First-principles data

Crystal  Symmetry  Theory  Result
Al2Zn2Pr  I4/mmm, tetragonal  r2SCAN  ε1 at 633 nm 0.46; imaginary part of the relative permittivity at 633 nm 24
Zn3MgSr  P42/mmc, tetragonal  r2SCAN  width of the hyperbolic frequency range 0.00 eV; ⟨ε2^inter⟩ (800–2500 nm) 24
Sn2CuRhLa  P4/nmm, tetragonal  r2SCAN  unscreened free-carrier plasma energy ħω_p 4.10 eV; minimum Drude plasma frequency over polarization directions 3.90 eV; lowest bulk plasmon energy 13.04 eV; −ε1/ε2 at 633 nm 0.11; solar absorptivity of the opaque material 42 %; T_vis of a 10 nm film 26 %
rubidium manganese tribromide  P63/mmc, hexagonal  HSE06  calculated minimum direct band gap 4.63 eV